compound	space group	system	functional	result
NbSiC₂	P6₃mc	Ta_Nb (site 2 of 2), 25% Ta	BLYP	density of states within about 0.4 eV of the Fermi level 0.406 states/eV per atom
C14 HfAl₂	P6₃/mmc	Ta_Hf, 1 in 12	SCAN	density of states within about 0.4 eV of the Fermi level 0.317 states/eV per atom
Hf₂Ti₂CN	Pm	-	PBE	density of states within about 0.4 eV of the Fermi level 0.567 states/eV per atom; shear modulus (Hill average) 107.7 GPa; Young's modulus (Hill average) 270.8 GPa; Poisson's ratio (Hill average) 0.258
FePd₄	R-3m	Cr_Fe, 14.3% Cr	PBE	density of states within about 0.4 eV of the Fermi level 1.198 states/eV per atom; spin polarisation near the Fermi level -9.79 %; net spin moment of the cell 25.2 μB; largest spin moment on one atom 3.047 μB
Pd6BiSb3Se4	Cm	-	RPBE	density of states within about 0.4 eV of the Fermi level 0.357 states/eV per atom; energy of mixing from Pd3Bi2Se2 and Pd3Sb2Se2 in the C2/m structure -7.191 meV/atom
Ge₂SSe₃	P3m1	-	PBE+D3	density of states within about 0.4 eV of the Fermi level 0.247 states/eV per atom
NbMo₃CN₃	P3m1	-	rev-vdW-DF2	density of states within about 0.4 eV of the Fermi level 0.371 states/eV per atom
TaNb₂N₃	P-6m2	W_Ta, 1 in 4	WC	density of states within about 0.4 eV of the Fermi level 0.097 states/eV per atom